First-principles data

Formula & Symmetry & Case & Method & Remark & Total spin population on the Bi atoms [electrons] & Total spin population on the Ge atoms [electrons] \\
\hline
diamond-cubic Ge & Fd-3m & Bi on Ge's site next to a vacancy of Ge, at the measured lattice, charge 0, spin 1/2, about Cs symmetry & PBEsol on HSE06 geometries & probably depends on the cell's size; sensitive to the k-mesh & 0.01 & 0.99 \\